Computed values

[r2SCAN] Ca2Ag2Sn3 (Cmcm): average Bader charge of Ca = 1.40 e, average Bader charge of Ag = -0.44 e, average Bader charge of Sn = -0.64 e
[r2SCAN] Na2ScInO4 (P2/m): average Bader charge of Na = 0.86 e, average Bader charge of Sc = 2.07 e, average Bader charge of In = 1.87 e, average Bader charge of O = -1.42 e
[r²SCAN+rVV10] Re2O5(SO4)2 (Pba2): average Bader charge of Re = 3.04 e, average Bader charge of S = 4.06 e, average Bader charge of O = -1.09 e
[r2SCAN] TiTa4W (C2/m): average Bader charge of Ti = 1.14 e, average Bader charge of Ta = -0.01 e, average Bader charge of W = -1.11 e
[r²SCAN+rVV10] Ba2AgSb (Fm-3m): average Bader charge of Ba = 1.25 e, average Bader charge of Ag = -0.83 e, average Bader charge of Sb = -1.66 e
[r²SCAN+rVV10] KPdSb2 (R3m): average Bader charge of K = 0.74 e, average Bader charge of Pd = -0.62 e, average Bader charge of Sb = -0.06 e
[r2SCAN] La2Pt4AgSn3 (P-4m2): average Bader charge of La = 1.69 e, average Bader charge of Pt = -1.20 e, average Bader charge of Ag = -0.09 e, average Bader charge of Sn = 0.50 e
[r2SCAN] Ca5Zr3F22 (P21212): average Bader charge of Ca = 1.72 e, average Bader charge of Zr = 2.91 e, average Bader charge of F = -0.79 e